DFT results

Calculations on the gas-phase dissociative ionization e⁻ + AlHEt2 → AlHEt + C2H5⁺ + 2 e⁻ with CCSD(T)//ωB97X-D3(BJ) (remark: not checked against measurements) yield a thermochemical onset at 0 K of 11.36 eV.
With B2GP-PLYP-D3(BJ)//ωB97X-D3(BJ), we obtain for the gas-phase dissociative ionization e⁻ + GeH3(NHtBu) → GeH2(NHtBu)⁺ + H + 2 e⁻ (remark: not checked against measurements) a thermochemical onset at 0 K of 9.62 eV.